Task: estimate the HSE06 hybrid DFT result for Mg2ZnCdTe4 [#6] ((001) biaxial strain, ε = -2.4%).
Answer: calculated smallest direct gap 2.423 eV

Q: What does DD-r²SCANH give for MgCdSTe [#160] ((0001) biaxial strain, ε = +2%)?
A: The calculated smallest direct gap is 2.175 eV.

Task: estimate the r²SCANh result for AuCu2VSe4 [#111] (at the lattice parameters of AgCu2VSe4).
Answer: calculated smallest direct gap 1.738 eV

Task: estimate the DFT (PBEsol) result for PoGa2S4 [#87] ((001) in-plane biaxial strain of +3.6%, no out-of-plane cell relaxation).
Answer: calculated smallest direct gap 1.888 eV

Task: estimate the DD-r²SCANH result for SiSSe [#46] (pressure: 8 GPa).
Answer: calculated smallest direct gap 3.475 eV

Task: estimate the HSE06 hybrid DFT result for K5AuCl4 [C2/m].
Answer: calculated smallest direct gap 3.948 eV

Task: estimate the optB86b-vdW result for MgZn3S2Te2 [#160].
Answer: calculated smallest direct gap 0.428 eV

Task: estimate the mTASK result for Al3PAs2 [P3m1].
Answer: calculated smallest direct gap 3.838 eV

Q: What does HSE06 hybrid DFT give for Ra2LuBiO6 [Fm-3m]?
A: The calculated smallest direct gap is 3.203 eV.

Q: What does HSE06 hybrid DFT give for TlPF6 [R-3m] (+1.6% biaxial strain in the (0001) plane)?
A: The calculated smallest direct gap is 7.457 eV.

Task: estimate the HSE12s result for BeHgZnS3 [#44].
Answer: calculated smallest direct gap 2.423 eV

Q: What does HSE06 hybrid DFT give for In4AsSb3 [#115]?
A: The calculated smallest direct gap is 0.206 eV.

Task: estimate the r2SCAN meta-GGA result for Zn2SSe [#122].
Answer: calculated smallest direct gap 2.241 eV

Task: estimate the r2SCAN meta-GGA result for Li4OI2 [I4/mmm].
Answer: calculated smallest direct gap 5.262 eV

Task: estimate the r²SCAN+rVV10 result for Hg3Zn4Se7 [#146] (at the lattice parameters of Cd3Zn4Se7).
Answer: calculated smallest direct gap 0.648 eV

Q: What does DFT-LDA give for In2AuAlSb2P2 [P1]?
A: The calculated smallest direct gap is 0.472 eV.